Computed values

Compound, Symmetry, Case, Functional, Remark, Energy relative to the Pm ordering with 60% unlike pairs [meV atom⁻¹]
Hf2S2SeTe, #8, "Cm configuration, 30% heteroatomic pairs", BEEF-vdW, doubtful: it includes the strain energy of another functional's geometry, -8.438